Simulation summary

Within r²SCAN-D4//PBE0-D3(BJ), gaseous MoF4 is found to have a triplet → BS singlet spin-state energy ΔE of 45.6 kJ mol⁻¹.
Within LAK on r²SCAN geometries, an O atom (bonded to 2 In and 1 Zn; 3.31 Å from the defect) at an O vacancy (charge 0; the missing O was bonded to 1 Ga and 2 Zn; nearest metals Ga at 1.4 Å, Zn at 1.6 Å, Zn at 2.4 Å, Zn at 3.2 Å and In at 3.5 Å) in low-density amorphous structure of InGaZnO4 at 5.24 grams per cubic centimetre (remark: such values missed their lab check; a learned potential made the glass) is found to have a ¹⁷O QCC (C_Q) of 5.15 MHz.
the gas-phase reaction PF4 → PF3 + F was studied in a collision-limit estimate on CCSD(T)//PBE0-D3(BJ) (remark: not checked against measurements), where its log10 of an upper bound on the high-pressure rate constant in s⁻¹ at 200 °C equals -8.2, its log10 of an upper bound on the high-pressure rate constant in s⁻¹ at 300 °C equals -3.8 and its log10 of an upper bound on the high-pressure rate constant in s⁻¹ at 400 °C equals -0.8.
Within HSE06+D3(BJ), an O dangling bond (backed by one Hf) near the interface of amorphous HfO2 on monolayer MoS2 (2.0 Å into the amorphous HfO2 from interface 1) (remark: one site in one model; this method missed its lab check) is found to have an effective U for charge state 0 of -0.09 eV.
The reaction O-[C3H9Si]* + Hf(NMe2)4 → O-Hf(NMe2)3* + [C3H9Si]NMe2 (Hf(NMe2)4 = tetrakis(dimethylamido)hafnium) at a full inhibitor layer of methoxytrimethylsilane (bound by SiMe3(OMe) + H* → SiC3H9* + CH4O; 2.5 per nm²), less one molecule per cell, on amorphous HfO2 with 6.7×10¹⁴ OH/cm² (1.19 nm² cell, gas at 10 Pa) was studied in transition-state theory on rev-vdW-DF2//r²SCAN+rVV10 (remark: not checked against measurements; one patch of a glass that a learned potential made; with estimated vibrations), where its common logarithm of the net per-site reaction rate in s⁻¹ at 150 °C, competition from other reactions ignored equals -17.1, its common logarithm of the net per-site reaction rate in s⁻¹ at 250 °C, competition from other reactions ignored equals -15.3 and its common logarithm of the net per-site reaction rate in s⁻¹ at 350 °C, competition from other reactions ignored equals -14.1.
Within optB86b-vdW on r²SCAN geometries, Ru hopping between interstitial positions in NbC in Fm-3m (remark: not checked against measurements) is found to have a barrier to long-range 3D migration of 1.02 eV and a formation energy of the highest transition state for Ru migration, referenced to bulk Ru of 8.86 eV.
Within r²SCAN+rVV10//rev-vdW-DF2, the reaction CH3CN* → CH2CN* + H* on Ni(111) (remark: the same calculation in rev-vdW-DF2 missed its lab check) is found to have an Ea from the adsorbed reactant of 0.99 eV and an apparent activation energy relative to the gas-phase reactant of -0.80 eV.
Within PBE0-D3(BJ)//ωB97X-D3(BJ), the gas-phase dissociative electron attachment e⁻ + SiMe2(CF3) → SiMe(CF3)⁻ + CH3 (remark: not checked against measurements) is found to have a thermochemical onset at 0 K of 1.40 eV.
Sn migration by the vacancy mechanism in MoSi2 in I4/mmm (on Si's site, paired with a vacancy of Si) was studied in PBEsol on r²SCAN geometries (remark: not checked against measurements; activation energies built on it missed their lab check), where its Em in the (001) plane equals 0.85 eV, its upper-bound activation energy for migration in three dimensions equals 1.70 eV and its energy of the highest solute–vacancy exchange transition state above the lowest-energy solute–vacancy pair equals 0.51 eV.
Within ωB97M-V//r²SCAN+rVV10, N2O adsorbed on fluorinated α-Al2O3(0001), with 15.3 bridging F per nm² (coverage 0.73 per nm², intact) (remark: not checked against measurements) is found to have an electronic adsorption energy ΔE_ads, exothermic negative of -0.18 eV.
A surface Si atom (bonded to 3 Si, and to O of the adsorbate; 0.3 Å below the adsorbate-free surface's top heavy atom; one of 2 alike) beside reacted H2O2 (split into 2 × OH (on Si)) on bare (100)-oriented silicon surface with asymmetric dimers in a primitive (2×2) pattern (coverage 0.85 per nm²) was studied in r²SCAN on r²SCAN+rVV10 geometries (remark: other products may be lower), where its atoms-in-molecules (AIM) charge on Si in the ground state equals 0.87 e, its Si Bader charge (core-hole state, incl. hole charge) equals -0.28 e and its peak-to-peak variation of the initial-state silicon 2p3/2 shift among like atoms equals 0.19 eV.
Within r²SCAN+rVV10, a 4-atom Co cluster on α-cristobalite SiO2(101) with 4.9 Si-CH3 per nm² (lowest heaped or upright form) is found to have a minimum intra-cluster Co-Co bond length of 2.19 Å, a min. distance to a surface hydrogen atom of 1.84 Å, a Σq_Bader over the cluster atoms of 0.10 e, a ms of the cluster (Hirshfeld, net) of 7.9 μ_B and a cluster adhesion energy referenced to the unrelaxed gas-phase cluster in its supported shape (positive means bound) of 1.17 eV.
wurtzite GaN containing 33.3 at.% scandium relative to total cations ((0001) film at +1% biaxial strain, one quasi-random Ga32Sc16N48 cell, single domain) was studied in r2SCAN meta-GGA (remark: not checked against measurements), where its piezoelectric constant e33 equals 1.98 C m⁻², its piezoelectric constant e31 equals -0.47 C m⁻², its piezoelectric constant e15 equals -0.18 C m⁻² and its effective piezoelectric stress coefficient e31,f of a clamped film equals -1.56 C m⁻².
Within ωB97M-V/C-PCM//B3LYP-D4, the reaction between NH2OH and Al(OH)2(NHAl(OH)2(H2O))(H2O) in water yielding Al(OH)2(ONH2)(H2O) and Al(OH)2(NH2)(H2O) (undissociated molecules at 1 mol/L in pure water, no explicit solvent) (remark: checked against only a few measurements) is found to have a change in Gibbs energy on reaction at 25 °C of -57.5 kJ mol⁻¹.
Within r2SCAN meta-GGA, layered hexagonal (held flat) AlN with Ca on 4.17% of the cation sites and Hf on 4.17% of the cation sites (stress-free, one quasi-random Al44Ca2Hf2N48 cell) (remark: not checked against measurements) is found to have a lattice parameter a of 3.341 Å and a cell parameter c of 4.208 Å.
polar orthorhombic (Pca21) HfO2 with Ca on 6.25% of the cation sites and Mo on 6.25% of the cation sites (stress-free, one quasi-random Hf28Ca2Mo2O64 cell, lowest unconstrained path found for polarization reversal in 32 formula units) was studied in DFT (PBEsol) (remark: not checked against measurements; the saddle is unconfirmed), where its energy barrier for polarization reversal equals 26.9 meV per formula unit.
Within ωB97M-V/SMD//B3LYP-D4 with no outer waters, the aqueous species Hf(C2O4)(OH)4²⁻ (distorted octahedral, singlet, ligand bound by 2 carboxyl O; ligand, in any protonation state: oxalate) is found to have a lowest Hf–O(carboxyl) Wiberg bond index of 0.36, a highest Hf–O(carboxyl) Wiberg bond order of 0.39, a lowest Hf–OH WBI of 0.69 and a Hf–OH Wiberg bond order (highest value) of 0.79.
An inhibitor layer of pentanenitrile (bound by BuCN → C5H8N* + ½ H2) on bare Mo(110) (1.54 nm² cell) was studied in optB88-vdW//r²SCAN+rVV10 (remark: r2SCAN+rVV10 missed its lab check on layers' densities and losses), where its areal density at saturation (limit: no sites left, or further molecules bound more than 2.0 eV less strongly than the first) equals 2.6 molecules per nm².
Within r²SCAN+rVV10, titanium-doped Hf0.5Zr0.5O2 in the polar Pca2_1 phase, Ti on 6.25% of cation sites ((001) film at +1% biaxial strain, one quasi-random Hf15Zr15Ti2O64 cell) is found to have an average Bader charge per Ti atom of 2.36 e, an average Bader charge per Hf atom of 2.73 e, an average Bader charge per Zr atom of 2.69 e and an average Bader charge per O atom of -1.35 e.
An N atom (in C2H6N; bonded to 2 C, and to Ti of the surface; one of 2 alike) of reacted Sn(NMe2)4 (split into C2H6NSn (on Si and Ti), 2 × C2H6N (on Ti) and C2H6N (on Si)) on bare C54-TiSi2(001) (coverage 0.64 per nm²) was studied in r²SCAN+rVV10 (remark: the thin slab distorts; the surface is metastable, as it has a lower form; other products may be lower), where its N–C bond length equals 1.46 Å, its interatomic distance of the N-Ti bond (adsorbate to substrate) equals 2.01 Å and its vertical distance above the highest heavy atom of the adsorbate-free surface equals 2.2 Å.
A surface Ga atom (bonded to 3 O, and to O of the adsorbate; 0.2 Å below the adsorbate-free surface's top heavy atom) beside reacted acetylacetone (enol) (split into C5H7O2 (on Ga) and H (on O)) on adsorbate-free β-Ga2O3(010) (coverage 0.73 per nm²) was studied in r²SCAN ΔSCF on r²SCAN+rVV10 geometries (remark: its lab check passed, but had no case like this; the surface is metastable, as it has a lower form; other products may be lower), where its ΔEB(Ga 2p3/2) relative to the substrate line equals -0.13 eV, its initial-state part of BE(Ga 2p3/2) − BE(substrate Ga 2p3/2) equals -0.13 eV and its final-state contribution to the Ga 2p3/2 core-level shift relative to the substrate peak equals 0.00 eV.
the reaction Si2H6* + I* → SiH3SiH2* + HI* on Si-terminated TiSi(210) (axes b < c < a) was studied in harmonic transition-state theory on RPBE//rev-vdW-DF2 (remark: the barrier may be far too high, as the path may not begin at the reactant's lowest pose; only an estimate, as no saddle converged), where its log10 of the site-normalized backward rate constant in s⁻¹ at unit coverages, 300 °C equals 3.1.
Within RPBE on rescaled r²SCAN geometries, mode I cleavage on (111) in AlRu in Pm-3m (with a stepped cut in a cell of 4.22 × 7.30 Å) (remark: not checked against measurements) is found to have a relaxed W_sep (two-surface total, lowest-energy r2SCAN geometry found) of 4.95 J m⁻².
Within r2SCAN meta-GGA, an O atom (bonded to 1 In and 3 Zn; to 1 In and 4 Zn without the defect; 2.96 Å from the defect) at interstitial H (charge -1; as a hydroxyl; nearest metals Zn at 2.2 Å, Zn at 2.3 Å, In at 2.5 Å, In at 2.6 Å and In at 2.6 Å) in amorphous In-Zn oxide (In:Zn = 1:3) (remark: such values missed their lab check; a learned potential made the glass; it may ionize in a larger cell; metals trap two of the electrons, and in HSE06 such forms are almost never as stable as charge +1; includes a lasting rearrangement of the glass) is found to have a ¹⁷O QCC (C_Q) of 2.09 MHz and a η (EFG) of 0.86.
the Rh-Rh contact between fcc (111) faces with interfacial S at 3.6 at/nm² (listed from the bottom up, close-packed rows parallel, the two leads aligned) was studied in LAK + Landauer transport (remark: the same calculation in r2SCAN missed its lab check on sharp joins of pure metals; an idealized interface), where its specific resistance equals 0.289 fΩ m², its mean probability of electron backscattering at the interface equals 39.1 % and its conductance per area from the Landauer formula equals 1.351 ×10¹⁵ S/m².
Within r²SCAN+rVV10, single Fe atom on a pristine 2D InSe sheet, one monolayer thick and freestanding (at the transition state for passing through) is found to have a sheet deformation energy of 1.65 eV.
Within LC-ωPBE-D3(BJ)/SMD//B3LYP-D4 with no outer waters, the aqueous conversion of [Co(HO2)2(H2O)3] (trigonal bipyramidal, quartet, ligand bound by 2 O, protonated at O ×2) to [Co(HO2)2(H2O)2] (tetrahedral, quartet, ligand bound by 2 O, protonated at O ×2) (balanced by liquid water; ligand, in any protonation state: peroxide) (remark: not checked against measurements) is found to have a standard-state Gibbs free energy change (25 °C) of 6.9 kJ mol⁻¹.
The reaction OH(surface) + 1/2 Cl2(g) → Cl(surface) + 1/2 O2(g) + 1/2 H2(g) on OH-passivated 4H-SiC(0001) (one ligand per surface Si) with 6.1 Si–OH sites per nm² converted to Si–Cl (0.98 nm² cell) was studied in rev-vdW-DF2//r²SCAN+rVV10 (remark: r2SCAN+rVV10 missed its lab check on metals; on the hexagonally stacked one of this polytype's two terraces; the starting surface has a lower form), where its mean ΔE_rxn from zero up to this coverage equals 2.01 eV.
the CO2* → CO* + O* step on the Si-terminated IrSi(011) slab (axes b < a < c) was studied in RPBE//rev-vdW-DF2, where its Ea from the adsorbed reactant equals 0.58 eV and its apparent activation energy relative to the gas-phase reactant equals 0.28 eV.
Within transition-state theory on ωB97M-V//r²SCAN+rVV10, the reaction N-H* + HfCl4 → N-HfCl3* + HCl at a full inhibitor layer of benzoic acid (bound by PhCOOH + NH2* → C7H5O2* + NH3; 4.3 per nm²), less one molecule per cell, on a-Si3N4 slab terminated by NH2 (4.3 nm⁻²) and NH (4.3 nm⁻²) (1.16 nm² cell, gas at 10 Pa) (remark: not checked against measurements; its edge-sharing tetrahedra may be unusually reactive; one patch of a glass that a learned potential made; the slab has a lower form; with estimated vibrations) is found to have a common logarithm of the net per-site reaction rate in s⁻¹ at 150 °C, competition from other reactions ignored of -11.8, a common logarithm of the net per-site reaction rate in s⁻¹ at 250 °C, competition from other reactions ignored of -9.9 and a common logarithm of the net per-site reaction rate in s⁻¹ at 350 °C, competition from other reactions ignored of -8.6.
An O atom (bonded to 1 Ga and 2 Zn at 1.84 to 2.00 Å) in amorphous mixed oxide of indium, gallium and zinc in the atomic proportions 3:1:2 (defect-free, quenched sample 7) was studied in r²SCAN with semicore states (remark: such values missed their lab check; a learned potential made the glass), where its ¹⁷O QCC (C_Q) equals 4.04 MHz.
The reaction Si-OH + H2 → Si-H + H2O of one molecule with one Si-OH bond in amorphous SiO2 with one OH group per six Si atoms (Si36O75H6 model) (at one 1.6 Å bond picked for a low product, with the attacked Si bonded to 4 O, and the leaving O to 1 H and 1 Si at an angle of 118° to the bond) was studied in r²SCAN+rVV10 (remark: the glass is a bond-switching model), where its ΔE_ZPE (free gas + empty glass → pre-reactive complex) equals 0.03 eV and its ΔZPE of reaction (free gas + empty glass → reacted glass + gas-phase by-product) equals 0.15 eV.